(2×1) Si(100) with H on every dimer atom, one each, etch step (*Ge)2(*SiH)SiF + HF(g) → (*Ge)2SiF2 + *SiH2 (HF breaking the Si-Si dimer bond; Ge in place of two of the site's Si neighbours), surface unit cell of 1.18 nm² by ωB97M-V//r2SCAN+rVV10 with a CCSD(T) cluster correction (remark: not checked against measurements) => adsorption energy before reaction (negative if bound) -0.34 eV, reaction energy (from the separated reactants to the product) -1.57 eV